1. ScPd$_4$Cu intermetallic [Cmmm]: DFT-r2SCAN reflection dip wavelength λ$_{dip}$ 610 nm, minimum reflectance of the dip 54 %
2. Mg$_{12}$IrIn$_6$ intermetallic [R$\bar{3}$]: DFT-r2SCAN ε$_1$ at 633 nm -23, imaginary dielectric function ε$_2$(633 nm) 22
3. ScHfAu$_2$Ga$_2$ intermetallic [P$\bar{6}$m2]: DFT-r2SCAN reflection dip wavelength λ$_{dip}$ 420 nm, minimum reflectance of the dip 44 %
4. TlAlIrO6 [P-31c]: DFT-r2SCAN net magnetization 0.0 Bohr magnetons per atom
5. Na$_3$In$_3$OsO$_8$ (sodium indium osmium oxide) [R$\bar{3}$m]: DFT-r2SCAN net magnetization 0.1 Bohr magnetons per atom
6. TlAg$_3$HfS$_4$ (thallium silver hafnium sulfide) [P$\bar{4}$3m]: DFT-HSE06 calculated E$_g$ 3.0 eV
7. C$_6$H$_8$Cl$_3$NO [P2$_1$/c]: r2SCAN+rVV10 energy above the convex hull 184 meV per atom, crystal binding energy relative to isolated atoms 4.39 eV atom⁻¹, density 1.59 g/cm^3
8. C$_{10}$H$_6$N$_4$O$_4$ [P2$_1$/c]: r2SCAN+rVV10 C 2p PDOS per atom integrated over occupied states 2.6, normalized first moment of the occupied C 2p projected density of states about the VBM -4.61 eV, H 1s PDOS per atom integrated over occupied states 0.7, normalized first moment of the occupied H 1s projected density of states about the VBM -5.54 eV, O 2p PDOS per atom integrated over occupied states 4.3, normalized first moment of the occupied O 2p projected density of states about the VBM -3.34 eV
9. CuTe (copper telluride) [C2/m]: DFT-r2SCAN mean net atomic charge of Cu from Bader analysis 0.19 e, mean net atomic charge of Te from Bader analysis -0.19 e
10. SrGdCuTeS2 [Cmcm]: r2SCAN+rVV10 average volume per atom 26 Å3/atom
11. Ra$_4$LiSb$_3$O$_{12}$ [Im$\bar{3}$m]: DFT-r2SCAN Sb 5s PDOS per atom integrated over occupied states 0.7, normalized first moment of the occupied Sb 5s projected density of states about the VBM -7.67 eV, Sb 5p PDOS per atom integrated over occupied states 1.1, normalized first moment of the occupied Sb 5p projected density of states about the VBM -4.33 eV, O 2p PDOS per atom integrated over occupied states 5.2, normalized first moment of the occupied O 2p projected density of states about the VBM -1.65 eV
12. PdCs$_2$BrCl$_5$ [I4mm]: r2SCAN+rVV10 size of the Br NMR quadrupolar coupling C$_Q$ 451 MHz, max. NQR freq. (Br) 226 MHz
13. clinopyroxene MnNaGe$_2$O$_6$: r2SCAN+U saturation magnetisation μ_0M_s 0.40 T
14. Sc$_6$NiGe$_2$ (scandium nickel germanide) [P$\bar{6}$2m]: DFT-r2SCAN g(E$_F$) 0.66 per eV per atom
15. HfPd12Al3 [P4/mmm]: DFT-r2SCAN first-neighbor distance r(Pd–Al) 2.70 Å, smallest palladium–palladium separation d$_{min}$ 2.73 Å, first-neighbor distance r(Hf–Pd) 2.77 Å
16. Zr3TiN4 [R-3m]: DFT-r2SCAN visible light transmittance of a 10 nm film 66 %, width of the hyperbolic region 0.00 eV, average interband dielectric loss factor ε″ over the 800–2500 nm band 11